Computed values

Formula	Space group	Functional	Electronic permittivity by r2SCAN
Be3ZnSe4	I-42m, no. 121	r²SCAN	5.79